Si nitride Si-N bond cleavage by OH⁻ (Si(NHSiH3)3-NH2 cluster, aqueous phase), 3 extra explicit H2O, [etchant] = 1 M, associative pathway by PBE0-D3(BJ)/SMD//B3LYP-D4 (remark: this method missed its lab check) → relative Gibbs energy of the pre-reactive complex (25 °C, separated reactants as zero) 26.1 kJ/mol, activation free energy from the separated reactants to the first transition state (Si–O bond formation) at 25 °C 57.7 kJ/mol, ΔG for forming the first intermediate, an adduct, from the separate reactants at 25 °C 33.9 kJ/mol, G(TS2) − G(separated reactants) for H transfer at 25 °C 34.7 kJ/mol, free energy of intermediate 2 (an adduct) with respect to the isolated reactants at 25 °C 19.5 kJ/mol, Gibbs free energy of the product complex relative to the separated reactants at 25 °C -48.5 kJ/mol
gas-phase DI process e⁻ + Ir(O2CH)3 → 2e⁻ + Ir(O2CH)2⁺ + O2CH by ωB97M-V//ωB97X-D3(BJ) (remark: not checked against measurements) → thermochemical threshold at 0 K 12.14 eV